DFT results

When Fe2NiPtGe8 (Immm) is calculated with PBEsol, the density of electronic states g(E) within roughly 0.4 eV on either side of the Fermi level is 0.385 states/eV per atom, the spin polarization P close to the Fermi level is 0.12 % and the highest spin magnetic moment among all atomic sites is 0.882 μ_B.
When MgY2Zn2Cd2 (P-1) is calculated with HSE06, the density of electronic states g(E) within roughly 0.4 eV on either side of the Fermi level is 0.465 states/eV per atom.